First-principles data

Task: estimate the PBEsol result for Rb₄HCl₃ (space group Cmmm) (external pressure of 4 GPa) (remark: without LO-TO splitting).
Answer: highest phonon wavenumber at q = 0 (without LO–TO splitting) 616 cm⁻¹

Q: What does SevenNet-l3i5 (machine-learned potential) give for intermetallic Ba₂MgIn₃ (space group Cm) (+0.75% (001) biaxial strain) (remark: without LO-TO splitting)?
A: The highest phonon wavenumber at q = 0 (without LO–TO splitting) is 184 cm⁻¹.